Calculated properties

Formula & Space group & System & Theory & Remark & Result \\
\hline
AgCuGa$_2$Se$_4$ & Aem2, #39 & - & PET-OMAD-S (machine-learned potential) & - & bulk elastic modulus 60 GPa \\
Al$_5$CoTi$_2$ & P4/mmm, #123 & at 3 GPa & TASK & doubtful: the run may have ended in a false, metastable or unconverged electronic or spin state & near-Fermi-level density of states (DOS, window half-width ≈ 0.2 eV) 0.427 states/eV per atom; degree of spin polarisation around E$_F$ -33.99 %; largest local spin magnetic moment μ$_{spin}$ 1.331 μ_B \\
Cd$_2$Hg$_2$SeTe$_3$ & P3m1, #156 & - & r²SCAN & - & ρ 6.648 g/cm³; average nearest-neighbor distance ⟨d$_{NN}$⟩ 2.777 Å; unit-cell edge length a 4.579 Å; c-axis length 14.96 Å; mean distance between the mercury site and the 4 closest atoms 2.806 Å \\
C10H15N3S8 & P1 & - & r2SCAN+D3(BJ) & - & E$_f$ 0.0 eV per atom \\